DFT results

## CuAu-ordered GaP0.5As0.5, -0.8% biaxial strain in the (001) plane
DFT (PBE) results
out-of-plane strain ε_⊥ for the (001) orientation: 0.666 %

## PbGe4Se3Te2 (space group #160), +2.4% biaxial strain in the (0001) plane
DFT-LDA results
V/N: 24.7 Å³/atom

## VTi3Si8 (space group #25)
PET-OMAD-S (machine-learned potential) results
remark: without LO-TO splitting
highest optical phonon frequency at Γ: 470 cm^-1

## InI, two-dimensional crystal
r2SCAN meta-GGA results
E_vac − E_CBM: 2.52 eV

## Ti4Sn2CN (space group #164)
SCAN results
density of states N(E) averaged over approximately E_F ± 0.2 eV: 0.567 states/eV per atom

## h-BN (space group P63/mmc)
PET-OMAD-S (machine-learned potential) results
remark: doubtful: it includes the strain energy of another functional's geometry
formation energy: -1.35 eV/atom
measured: formation enthalpy = -250.91 kJ/mol (hexagonal (h-BN), 298 K)

## Li6LaYAs4 (space group #10)
SevenNet-0+D3(BJ) (machine-learned potential) results
G_H: 33.46 GPa
Hill-averaged Young's modulus: 85.98 GPa

## CoNi2Al3 (space group #123), +1% biaxial strain in the (001) plane
EAM (force field) results
V/N: 11.6 Å³/atom

## FeCoB2 (space group #31), -1.5% biaxial strain in the (010) plane
revPBE results
calculated energy band gap: 0.00 eV

## Li2MgSb2O7 (space group #139), at 6 GPa
DFT (PBE) results
calculated energy band gap: 1.22 eV

## ordered KCl0.75Br0.25 (space group #166), +3% biaxial strain in the (0001) plane
PET-MAD-S 1.6 (machine-learned potential) results
elastic strain energy: 4.676 meV/atom
average in-plane stress (tensile positive): 0.719 GPa

## ordered In0.5GaAl0.5O3 (space group #8)
MACE-MPA-0 (machine-learned potential) results
V/N: 11.4 Å³/atom